Computed values

## Y4Pt3Zn in Imm2
DFT (r2SCAN) results
formation energy from the elements: -1.09 eV/atom

## RbKAgMgF6 in P4mm
DFT (r2SCAN) results
formation energy from the elements: -2.78 eV/atom

## TmMgPt2 in Fm-3m
DFT (PBE) results
formation energy from the elements: -1.05 eV/atom

## BaTeF6 in R-3m
r2SCAN+rVV10 results
formation energy from the elements: -2.96 eV/atom